Calculated properties

When Hf(NH)Cl$_3$* dissociation to Hf(NH)Cl$_2$* + Cl* on the HfN(100) surface exposing both Hf and N is calculated with harmonic transition-state theory on rev-vdW-DF2 (remark: this method missed its lab check on barriers), the decadic logarithm of the forward rate coefficient in s⁻¹ at 200 °C is 3.6, the decadic logarithm of the forward rate coefficient in s⁻¹ at 300 °C is 5.2, the decadic logarithm of the forward rate coefficient in s⁻¹ at 400 °C is 6.4 and the log10 of the reverse rate constant in s⁻¹ at 300 °C, per site at unit coverages is 11.2.
We ran RPBE on NbN (Fm-3m) (in uniaxial strain normal to (111), lateral lattice held) (remark: in r2SCAN the structure is unstable, or nearly so, even before it's strained) and found that its true axial stress σ$_t$ under 18% tensile strain is 43.5 GPa, its true axial stress σ$_t$ under 21% tensile strain is 48.2 GPa, its true axial stress σ$_t$ under 24% tensile strain is 53.1 GPa, its true axial stress σ$_t$ under 27% tensile strain is 57.6 GPa, its true axial stress σ$_t$ under 30% tensile strain is 61.8 GPa and its true axial stress σ$_t$ under 33% tensile strain is 65.4 GPa.
We ran LAK on r2SCAN geometries on an O atom (bonded to 1 In, 2 Ga and 1 Zn; 3.58 Å from the defect) at an O vacancy (charge +2; the missing O was bonded to 3 Ga and 1 Zn; nearest metals Ga at 2.1 Å, Ga at 2.3 Å, Ga at 2.3 Å, Zn at 2.4 Å and Ga at 3.0 Å) in a-In–Ga–Zn–O with cation ratio In:Ga:Zn = 1:3:2 (remark: such values missed their lab check; a learned potential made the glass) and found that its ¹⁷O QCC (C_Q) is 3.32 MHz.
When an O atom (neighbours Ga at 1.89 Å (which has 5 O), In at 2.12 Å (5 O), In at 2.34 Å (6 O), In at 2.42 Å (4 O); 2.52 Å from the defect) at an O vacancy (charge 0; the missing O was bonded to 2 In, 1 Ga and 1 Zn; nearest metals In at 1.9 Å, Ga at 2.2 Å, Zn at 2.4 Å, In at 2.8 Å and Ga at 3.5 Å) in a-In–Ga–Zn–O with cation ratio In:Ga:Zn = 2:3:1 is calculated with r2SCAN with a full core hole (remark: such values missed their lab check; a learned potential made the glass), the defect-induced shift of the same atom's O K-edge onset is -0.13 eV and the shift of the intensity-weighted mean energy of the O K-edge absorption vs. the same atom with the defect absent is -0.44 eV.
When a C atom (in C6H16N2Zr; bonded to 3 H and C; one of 2 alike) of the adsorbed product of the step O-H* + O-Zr(NEtMe)3* → (O)2Zr(NEtMe)2* + HNEtMe (earlier: Zr(NEtMe)4 binds at O-H and loses NEtMe as HNEtMe) on OH-terminated amorphous InGaZnO$_4$ (6.9 OH nm⁻²) (coverage 0.86 per nm²) is calculated with r2SCAN ΔSCF on r2SCAN+rVV10 geometries (remark: its lab check passed, but had no case like this; one small patch, and a learned potential made the glass; the surface is metastable, as it has a lower form; the product may have lower forms), the C 1s binding energy (referenced to the vacuum level of the adsorbate-free surface, calibrated to one measured line) is 289.15 eV.
We ran r2SCAN on r2SCAN+rVV10 geometries on reacted hexafluorobutadiene (split into 3 × F (on La) and C4F3 (on La and O)) on clean hexagonal La$_2$O$_3$(0001) (coverage 0.83 per nm²) (remark: other products may be lower) and found that its change in vacuum level on adsorption (after minus before) is 0.59 eV.
When a free-standing (001) film of 6 cation layers cut from polar orthorhombic (Pca21) ZrO2 (polar axis c, 1×2 cell, with 2 × (OH⁻ added on the positive face and H⁺ added on the negative face), doped with 1 Y for Zr and 1 interstitial H per 53 Å² cell, dopants in the middle layers) is calculated with r2SCAN+rVV10 (remark: not checked against measurements), the average change in bond vectors upon doping, cation layer 1 counted from the polarization-positive face is 0.04 angstrom, the average change in bond vectors upon doping, cation layer 2 counted from the polarization-positive face is 0.08 angstrom, the average change in bond vectors upon doping, cation layer 3 counted from the polarization-positive face is 0.13 angstrom, the average change in bond vectors upon doping, cation layer 4 counted from the polarization-positive face is 0.21 angstrom, the average change in bond vectors upon doping, cation layer 5 counted from the polarization-positive face is 0.32 angstrom and the average change in bond vectors upon doping, cation layer 6 counted from the polarization-positive face is 0.24 angstrom.
We ran ωB97M(2)//PBE0-D3(BJ) on the gas-phase reaction CH2CCHNH2 → CH2CCNH + H2 (remark: not checked against measurements) and found that its molar enthalpy of reaction at 298 K is 141.6 kJ/mol.
When Si replacing Al adjacent to a native N interstitial (Si$_{\mathrm{Al}}$–N$_{\mathrm{i}}$) in 2H-aluminium nitride (charge -1, spin 1/2, about C1 symmetry, nucleus: N with 1 N at 1.47 Å, 1 Si at 1.71 Å and 3 Al at 2.00 to 2.22 Å, part of the defect, 1.71 Å from the atom with the most spin) is calculated with HSE06 (remark: this charge is never the stable one), the isotropic part of the nitrogen-14 hyperfine tensor is 0.23 MHz, the axial part b of the ¹⁴N hyperfine interaction (A∥ = a$_{iso}$ + 2b) is 0.14 MHz, the C$_Q$(¹⁴N) is 5.47 MHz, the η$_Q$ is 0.13, the spin-up minus spin-down electron count in the atom's Voronoi cell is -0.001 electrons and the p-projected spin magnetization within the atom's PAW sphere is -0.001 electrons.
We ran PBEsol ΔSCF on r2SCAN+rVV10 geometries on a Cl atom (bonded to Si; accepting an H bond from O) of intact adsorbed Si(nPr)Cl3 on hydroxylated monoclinic ZrO2(-111), with 4.5 bridging OH per nm² (coverage 0.75 per nm²) (remark: not checked against measurements; partly dissociated, with a bond stretched by over 18%; at best metastable, as a reacted form is lower; a bond of the surface opens) and found that its Cl 2p3/2 binding energy shift referenced to Cl bonded to Si in gaseous Si(nPr)Cl$_3$ is -3.04 eV.
We ran r2SCAN on B replacing In adjacent to the H interstitial (B$_{\mathrm{In}}$–H$_{\mathrm{i}}$) in zinc-blende indium monophosphide (F$\bar{4}$3m) (charge +1, C3v symmetry, local vibrational mode: the 10th highest of 10, 2-fold degenerate, in a phonon gap) (remark: its lab check passed, but had no case like this) and found that its harmonic wavenumber ν̃ is 208 1/cm and its mode wavenumber in the harmonic approximation (defect B as B-10 rather than B-11) is 209 1/cm.
When one excess Y atom in hydrogenated a-Si with 10% H (charge +2, Fermi level at mid-gap, mean over cells' lowest sites) is calculated with DD-PBE0 on r2SCAN geometries (remark: not checked against measurements; a learned potential made the glass; charge or spin leaves the guest in some cells; the glass settled further in some cells), the solution energy referenced to the isolated Y atom is -4.87 eV.
When the Σ85 (11 7 0)[001] symmetric tilt grain boundary in bcc W is calculated with PBEsol + SOC + Landauer transport (remark: the same calculation in r2SCAN missed its lab check), the resistance–area product (RA) is 1.38 fΩ m², the mean electron reflectivity is 51.7 % and the specific Landauer conductance (per unit area) is 0.3756 ×10¹⁵ S/m².
We ran PBEsol ΔSCF on r2SCAN+rVV10 geometries on an F atom (bonded to Si of the surface; F-surface Si 1.58 Å) of reacted SF6 (split into F2S (on N) and 4 × F (on Si)) on bare β-Si3N4(0001) (coverage 0.67 per nm²) (remark: its lab check passed, but had no case like this; the surface is metastable, as it has a lower form; other products may be lower) and found that its F 1s binding energy (referenced to the vacuum level of the adsorbate-free surface, calibrated to one measured line) is 691.27 eV.
We ran PBEsol on rescaled r2SCAN geometries on a free-standing 2.03 nm diameter [110] nanowire of Al3Sc (Pm-3m) (110 atoms per repeat, as Al82Sc28) (remark: a slightly lower magnetic state may exist) and found that its N(E$_F$) is 0.596 states/(eV atom).
We ran RPBE on GB diffusion of Mg in bcc Mo (along the Σ5(210)[001] STGB) (remark: the same calculation in r2SCAN missed its lab check) and found that its substitutional magnesium energy relative to the most stable magnesium state there is 0.00 eV, its energy of substitutional Mg paired with an Mo-site vacancy, relative to the lowest-energy Mg state there is 0.41 eV and its energy of interstitial or interstitialcy Mg above the most favourable Mg configuration there is 2.04 eV.
We ran r2SCAN on an O atom (bonded to 1 Ga and 3 Zn; 3.11 Å from the defect) at interstitial H (charge -1; as H on metal; nearest metals Zn at 1.7 Å, Zn at 1.9 Å, Zn at 2.0 Å, Zn at 3.1 Å and Zn at 3.4 Å) in amorphous In-Ga-Zn oxide (In:Ga:Zn = 1:3:6) (remark: such values missed their lab check; a learned potential made the glass; usually not the lowest form at this charge; includes a lasting rearrangement of the glass) and found that its ¹⁷O QCC (C_Q) is -4.16 MHz and its asymmetry parameter η of the electric field gradient tensor is 0.78.
When the band of the symmetric N-C stretch of CH3 bonded to N (one mode per cell) at the reacting site after the step SiMe3(NMe2) → SiMe3* + NMe2* on HfO$_2$($\bar{1}$11) (monoclinic, clean surface) (1.3 nm² cell) is calculated with PBEsol (remark: not checked against measurements; the product may have lower forms), the surface-normal component of the infrared intensity per cell is 16 km/mol.
When Co on a lattice site adjacent to a Ni vacancy (CoNi–VNi) in fcc nickel (in the lowest form on its migration path) is calculated with PBEsol (remark: a rival form or path lies close; the same calculation in RPBE missed its lab check), the defect relaxation volume is -3.8 Å3.
We ran PBEsol on Ti substituting for Al at the RuAl(110)/Si-terminated 3C-SiC(111) coincidence interface (one solute atom per 1.64 nm², matched at 13:20 surface cells, rotated by 16.1°, SiC strained by 0.8% and -1.3%) (remark: not checked against measurements; an idealized interface, with no sites tried inside the SiC) and found that its segregation energy at the most stable site, relative to a substitutional site in bulk RuAl (negative = favorable segregation) is -0.04 eV.
We ran RPBE//r2SCAN+rVV10 on the reaction HF(g) → HF(surface, split or whole) on (10$\bar{1}$0) face of GaN, capped with one F per top-layer Ga and one H per top-layer N, after adsorbing 1.0 HF per nm² (0.99 nm² cell) (remark: not checked against measurements) and found that its integral reaction energy at this coverage, averaged from zero coverage is -0.18 eV.
We ran r2SCAN on wurtzite AlN with In on 16.7% of the cation sites and Gd on 16.7% of the cation sites (stress-free, one quasi-random Al32In8Gd8N48 cell, uniform polarization reversal through the layered hexagonal structure) (remark: not checked against measurements) and found that its activation barrier for ferroelectric switching is 291.1 meV per formula unit, its E$_{reversed}$ − E$_{initial}$ (dopants fixed in place) is 0.0 meV per formula unit and its P$_s$ = ΔP/2 along the c axis is 117.1 μC cm⁻².
When SiH$_2$Cl* on Si-terminated tetragonal MoSi$_2$(112) with Cl* preadsorbed at 8.1 nm⁻² (1.24 nm² cell) is calculated with RPBE//rev-vdW-DF2 (remark: the same calculation in rev-vdW-DF2 missed its lab check on clean surfaces; the surface itself rearranges; the layer rearranges into a higher form than its reference, and a lower one may exist; an adsorbed state may be short-lived; the layer has a lower arrangement that the search missed; may include a further rebuilding of the surface), the change in adsorption energy relative to the clean surface (positive = weaker binding) is 1.83 eV.
We ran r2SCAN on the (10-10) surface of HfB2 (P6/mmm) (AlB2-type structure, 16.3 Å slab, relaxed in the 1×1 cell, cut between atomic planes 0.91 Å apart, with Hf outermost on one side and B on the other) (remark: r2SCAN probably overstates the clean faces' magnetism) and found that its workfunction (on the side cut with Hf outermost) is 4.01 eV and its workfunction (on the side cut with B outermost) is 4.74 eV.